r2SCAN run on Cu2InAlSe4 (I-42m) finished: maximum polar-mode LO frequency ωLO = 378 cm⁻¹
r2SCAN+U and HSE06 run on SrZnMnF6 (P312) finished: maximum polar-mode LO frequency ωLO = 463 cm⁻¹
r2SCAN and r2SCAN+rVV10 run on CsBaPS4 (Pnma) finished: maximum polar-mode LO frequency ωLO = 585 cm⁻¹
r2SCAN+rVV10 and HSE06 run on CuN2F2 (C2/m) finished: maximum polar-mode LO frequency ωLO = 528 cm⁻¹
r2SCAN and r2SCAN+rVV10 run on BaLa2Ge2S8 (Cc) finished: maximum polar-mode LO frequency ωLO = 425 cm⁻¹
r2SCAN run on LiHSeO3 (P212121) finished: maximum polar-mode LO frequency ωLO = 2966 cm⁻¹
PBEsol+U run on barium manganese fluoride (Cmc2_1) finished: maximum polar-mode LO frequency ωLO = 459 cm⁻¹
r2SCAN run on ZnBeS2 (Pmc21) finished: maximum polar-mode LO frequency ωLO = 623 cm⁻¹
r2SCAN run on Mg4SnGe (R-3m) finished: maximum polar-mode LO frequency ωLO = 253 cm⁻¹
r2SCAN run on Hf2Pt2AlSb (I-42d) finished: maximum polar-mode LO frequency ωLO = 292 cm⁻¹
r2SCAN and HSE06 run on K2Sm2IrO7 (R-3c) finished: maximum polar-mode LO frequency ωLO = 692 cm⁻¹
r2SCAN run on calcium scandium silicate garnet finished: maximum polar-mode LO frequency ωLO = 982 cm⁻¹
r2SCAN and r2SCAN+rVV10 run on PtGeSeS2 (C2/m) finished: maximum polar-mode LO frequency ωLO = 415 cm⁻¹
r2SCAN run on CsLiSO3·2H2O (Cm) finished: maximum polar-mode LO frequency ωLO = 3465 cm⁻¹
r2SCAN run on potassium dimolybdate (P-1) finished: maximum polar-mode LO frequency ωLO = 957 cm⁻¹
r2SCAN run on Bi2TeO6 (P2_1/c) finished: maximum polar-mode LO frequency ωLO = 702 cm⁻¹
r2SCAN+U and HSE06 run on MgCr2O4 (Cmcm) finished: maximum polar-mode LO frequency ωLO = 754 cm⁻¹
r2SCAN run on Ge2Ta2O8(SO4) (Cc) finished: maximum polar-mode LO frequency ωLO = 1248 cm⁻¹
r2SCAN run on BiGa2Al(BO3)4 (C2) finished: maximum polar-mode LO frequency ωLO = 1441 cm⁻¹
r2SCAN run on X2-LSO (C2/c) finished: maximum polar-mode LO frequency ωLO = 1054 cm⁻¹
r2SCAN run on LiPb2B5O10 (P2_1/m) finished: maximum polar-mode LO frequency ωLO = 1465 cm⁻¹
r2SCAN run on CsCuO2 (Cmcm) finished: maximum polar-mode LO frequency ωLO = 710 cm⁻¹
r2SCAN run on lithium zinc germanate (Pmn2_1) finished: maximum polar-mode LO frequency ωLO = 803 cm⁻¹
r2SCAN run on CaAu2O4 (I4_1/a) finished: maximum polar-mode LO frequency ωLO = 675 cm⁻¹
r2SCAN+U and HSE06 run on MnSc2VO6 (P1) finished: maximum polar-mode LO frequency ωLO = 775 cm⁻¹
r2SCAN run on zinc blende magnesium sulfide finished: maximum polar-mode LO frequency ωLO = 433 cm⁻¹ [experimental value: MgS (NaCl type, Fm-3m): zone-centre LO phonon = 430 cm⁻¹]
r2SCAN run on AgGaAl4S8 (P-42m) finished: maximum polar-mode LO frequency ωLO = 515 cm⁻¹
r2SCAN+U and HSE06 run on Fe6OF11 (Cm) finished: maximum polar-mode LO frequency ωLO = 740 cm⁻¹
r2SCAN run on ZnPdPt2O6 (Cmmm) finished: maximum polar-mode LO frequency ωLO = 738 cm⁻¹
r2SCAN+U and HSE06 run on ZnFeF4 (Cmmm) finished: maximum polar-mode LO frequency ωLO = 538 cm⁻¹
r2SCAN+U+rVV10 and HSE06 run on Cs3Mo2Cl9 (P6_3/mmc) finished: maximum polar-mode LO frequency ωLO = 340 cm⁻¹
r2SCAN+U run on CoBO3 (R-3c) finished: maximum polar-mode LO frequency ωLO = 1358 cm⁻¹